DFT results

Calculations on the reaction O-[C3H9Si]* + Ta(NMe2)5 → O-Ta(NMe2)4* + [C3H9Si]NMe2 (Ta(NMe2)5 = pentakis(dimethylamido)tantalum) at a full inhibitor layer of (dimethylamino)trimethylsilane (bound by SiMe3(NMe2) + H* → SiC3H9* + C2H7N; 2.8 per nm²), less one molecule per cell, on a-SiO2 (4.1 OH/nm²) (simulation cell cross-section 1.45 nm²) with ωB97M-V//r2SCAN+rVV10 (remark: not checked against measurements; one patch of a glass that a learned potential made; the slab has a lower form) yield a reaction energy (from the separated reactants to the adsorbed products) of -0.72 eV and a reaction energy (from the separated reactants to the separated products) of -0.15 eV.
Calculations on an O atom (bonded to 2 In and 1 Ga; 3.77 Å from the defect) at an O vacancy (charge 0; the missing O was bonded to 2 In and 1 Ga; nearest metals Ga at 1.8 Å, In at 1.8 Å, In at 2.7 Å, Ga at 2.9 Å and Zn at 3.3 Å) in reduced-density amorphous InGaZnO4 (ρ = 5.53 g cm⁻³) with DFT-r2SCAN (remark: not checked against measurements; a learned potential made the glass; with the core hole its sign may differ) yield an initial-state O 1s binding-energy shift (relative to its element's mean in the defect-free film) of 0.08 eV and an initial-state O 1s binding-energy shift (relative to the same atom without the defect) of 0.14 eV.
With r2SCAN ΔSCF on r2SCAN+rVV10 geometries, we obtain for an S atom (bonded to C, and to Si of the surface) of intact adsorbed COS on clean (100) surface of silicon with p(2×2) ordering of buckled dimers (surface coverage 0.85 nm⁻²) (remark: not checked against measurements; partly dissociated, with a bond stretched by over 18%) a core-level S 2p3/2 binding-energy shift (relative to S bonded to C in gaseous COS) of -3.93 eV, an initial-state part of the S 2p3/2 shift (relative to S bonded to C in gaseous COS) of -0.54 eV and a final-state (screening) part of the S 2p3/2 shift (relative to S bonded to C in gaseous COS) of -3.39 eV.
Calculations on migration of the F interstitial in cubic ruthenium monosilicide [Pm-3m] (highest saddle point along the three-dimensional migration path, F adjacent to 1 Si and 2 Ru) with DFT-r2SCAN yield a Bader charge of F of -0.93 e and a Bader volume of F of 7.5 Å³.
Calculations on the reaction Hf(NMe2)4 → Hf(NMe2)3* + NMe2* (Hf(NMe2)4 = tetrakis(dimethylamido)hafnium) at a full inhibitor layer of HCOOH (bound by HCOOH → CHO2* + ½ H2; 7.6 per nm²) on clean Ru(0001) (cell footprint 1.57 nm², gas pressure set to 10 Pa) with transition-state theory on rev-vdW-DF2//r2SCAN+rVV10 (remark: not checked against measurements; from a constrained structure, not a true saddle; the inhibitors move aside, over an unknown barrier; with estimated vibrations) yield a log10 of the rate constant of the reaction from the adsorbed state in s⁻¹ (250 °C) of -40.7.
With RPBE//rev-vdW-DF2, we obtain for the reaction Mo((CH3)3CN)2(N(CH3)2)2* + H* → Mo((CH3)3CN)2(N(CH3)2)* + HN(CH3)2* on Mo(111) (remark: this method puts whole depositions too far uphill) a reaction energy (each species adsorbed separately) of -2.31 eV.
With PBEsol on r2SCAN+rVV10 geometries, we obtain for a free-standing (111) slab of polar orthorhombic (Pca21) HfO2 with 5 cation layers (polar axis: c, cell area: 45 Å², adsorbed H2O: 3 per face, H⁺ moved from positive to negative face: 1) (remark: not checked against measurements; sensitive to the arrangement of H) a vacuum level at the polarization's positive face minus that at its negative face of 0.87 eV.
Calculations on erbium-doped Hf0.5Zr0.5O2, monoclinic P21/c polymorph, 6.25% cation-site substitution, 1.56% of O sites vacant as compensation (zero pressure, one Hf15Zr15Er2O63 SQS) with r2SCAN+rVV10 yield a mean Bader charge of Er of 2.21 e, a mean Bader charge of Hf of 2.72 e, a mean Bader charge of Zr of 2.68 e and a mean Bader charge of O of -1.35 e.